Ir2As (100) (Fm-3m)
functional: r2SCAN+rVV10
WF: 5.1 eV